Calculated properties

trigonal Nb2CH2 in P-3m1 was studied in r²SCAN, where its bulk modulus K equals 216 GPa. Within r²SCAN+rVV10, AgBiMo2O8 in C2/m is found to have an energy of the next band above the CBM at the same k-point, relative to the CBM of 0.34 eV, a closest approach in energy of the top valence band to the next lower band around the VBM of 0.02 eV, an effective hole mass mh* along the direction of smallest mass of 1.34 m_e, a mh* along the heaviest direction of 6.11 m_e, a depth of the highest opposite-spin valence state below the valence band maximum of 0.00 eV and a splitting between the top two valence bands at the VBM of 0.35 eV. Within r²SCAN, the (010) surface of Y5Ni2Te2 in Cmcm (no spin) is found to have an E_vac − EF of 2.7 eV. Within HSE06, tetragonal Cd2GeTe4 in I-4 is found to have an E_f of -0.4 eV per atom. triclinic Sr2La8ZrSi5O26 in P1 was studied in r²SCAN, where its mean atomic volume equals 14 A^3/atom. hexagonal hafnium gallium carbide Hf3GaC2 in P63/mmc was studied in r²SCAN, where its elastic shear modulus equals 130 GPa and its Young's modulus E equals 310 GPa. A neutral Mo monovacancy in rhombohedral Mo3S3I in R-3 was studied in r²SCAN+rVV10, where its vacancy-induced change in total magnetic moment equals 0.00 μ_B. rhombohedral yttrium cobalt boride YCo12B6 in R-3m was studied in r²SCAN, where its mean atomic volume equals 10 A^3/atom. The (110) surface of Ti4ZnBi2 in I4/mcm was studied in r²SCAN, where its r2SCAN molecular adsorption energy of H2 equals -0.16 eV. Within r²SCAN, a (101) slab of tetragonal lutetium nickel silicide LuNi2Si2 in I4/mmm (no spin) is found to have an E_surf of 2.0 J/m². Within PET-MAD corrected by r²SCAN, by classical dynamics, orthorhombic Ag2GeO3 in P212121 (element: Ag, temperature: 500, vacancies: 0) (remark: an upper limit) is found to have a log₁₀ D*_Ag (500 K, perfect crystal, MD with DFT-corrected potential, value or upper limit) of -8.14 cm²/s and a log₁₀ Ag-ion conductivity (or upper bound) of the defect-free crystal at 500 K from MD with a DFT-corrected potential of -3.21 S/cm. Within r²SCANh, monoclinic ordered GeTe0.5Se0.5 in Pm is found to have a calculated direct band gap of 1.40 eV, a calculated energy gap including spin-orbit interaction of 0.58 eV, a D_calc of 5.23 g/cm³ and an energy relative to competing phases of 83 meV atom⁻¹. monoclinic vanadium tungsten oxide V2WO8 in Cm was studied in r²SCAN, where its magnetization M equals 0.0 μB/atom. Bi10Te3 in R-3m was studied in r²SCAN+rVV10, where its mean atomic volume equals 35 A^3/atom. orthorhombic calcium silver platinum oxide Ca7AgPt24O48 in Cmmm was studied in HSE06, where its calculated band-gap energy equals 0.0 eV. tetragonal strontium copper germanide SrCu2Ge2 in I4/mmm was studied in r²SCAN, where its bulk modulus K equals 80 GPa. Within r²SCAN+rVV10, rhombohedral ZnAl4As4Se in R3m is found to have a conduction-band density of states effective mass of 0.84 m_e, a m*_DOS,h of 1.79 m_e, a closest approach in energy of the next band to the lowest conduction band in the vicinity of the CBM of 0.51 eV, a lightest principal electron mass of 0.32 m_e, an electron effective mass in the heaviest direction of 0.48 m_e and an energy separation between the CBM and the opposite-spin conduction band edge of 0.00 eV. Within r²SCAN+rVV10, monoclinic tin selenide Sn5Se7 in C2/m is found to have a mean atomic volume of 27 A^3/atom. The (20-21) surface of Sr2PdSn6 in P-3m1 was studied in r²SCAN, where its E_surf equals 0.5 J/m². Within r²SCAN+rVV10, triclinic Hg2CdO2(SeO4) in P-1 is found to have an E_f of -0.8 eV per atom. tetragonal barium telluride BaTe3 in P-421m was studied in DD-r²SCANH with spin-orbit coupling, where its calculated band-gap energy equals 1.5 eV. The (011) surface of Co6Ge2B in Amm2 (slab: large) was studied in RPBE, where its RPBE adsorption energy of N equals -0.27 eV, its RPBE adsorption energy of O equals -0.03 eV and its RPBE adsorption energy difference E_ads(N) − E_ads(O) equals -0.249 eV. monoclinic SrCaCrNbO6 in Pc was studied in r²SCAN, where its magnetization M equals 0.0 μB/atom. monoclinic ordered Hf2.5Zr0.5C2 in C2/m was studied in r²SCAN, where its mean atomic volume equals 15 A^3/atom.